Calculations on Ga8P4As3Sb (P3m1) with PBEsol (remark: without LO-TO splitting) yield a highest Γ-point phonon frequency of 369 cm-1.

Calculations on AlInS3 (Cc) with LDA yield a calculated minimum direct band gap of 1.687 eV.

Calculations on Ir5Ta3 (Amm2) with MACE-MPA-0 (machine-learned potential) yield a K_0 of 325 GPa.

Experiment gives unstrained CdS (P63mc) a static permittivity of 8.9 (300 K). With PBEsol, we obtain for zinc-blende CdS (uniaxial strain ∥ [111]: +0.8%) (remark: doubtful) a static relative permittivity of 10.

Calculations on Y2B3C (Imm2) with HSE06 yield an average volume per atom of 11 Å^3/atom.

With r²SCAN, we obtain for HgW8 (I4/mmm) (uniaxial strain ∥ [001]: +3.6%) an a-axis length of 9.515 Å, a unit-cell edge length c of 3.294 Å, a calculated density of 18.61 g/cm^3, an average nearest-neighbor distance of 2.724 Å, a smallest first-neighbour distance of tungsten of 2.641 Å and a maximum distance from W to its first-shell neighbors of 3.298 Å.

With LDA, we obtain for CdSiN2 (I-42d) (+2.4% (001) biaxial strain, out-of-plane dimension fixed) (remark: without LO-TO splitting) a highest Γ-point phonon frequency of 865 cm-1.

Calculations on CuYGe (P6_3mc) with LDA (VWN) yield a DOS within ~0.2 eV of E_F of 0.216 states/eV per atom.

With HSE06+BSE, we obtain for Sn2OF2 (C2/m) a n(589 nm) with excitonic effects of 2.565.

With HSE06, we obtain for ScLi2RbAs2 (P-3m1) a calculated density of 3.629 g/cm^3, an average nearest-neighbor distance of 2.730 Å, an a-axis length of 4.273 Å, a unit-cell edge length c of 8.510 Å and an average As-site bond length (3 nearest neighbors) of 2.470 Å.

Calculations on ZrSi5N8 (F-43m) with GLLB-SC yield an average electron effective mass of 0.55 m_0.

Calculations on Ag2SiTeO6 (R3) with PBEsol yield a ΔH_f of -1.2 eV/atom.